{"compound": "AuCuSn8", "space_group": "C222", "method": "GGA-PBE", "remark": "doubtful", "electronic density of states near the Fermi level (within about 0.2 eV) [states/eV per atom]": 0.487}